First-principles data

Crystal  Symmetry  Theory  Remark  Formation energy from the elements [eV atom⁻¹]
triclinic C₄H₄Br₂  P1̄  MS-PBEl  doubtful: it includes the strain energy of another functional's geometry  0.04
ScAl6GaAs8  P3m1  PBEsol  -  -0.45
K2InScI6  R3  HSE06  -  -1.39
ZnCdSi2As4  I-4  PBEsol+D3  -  -0.12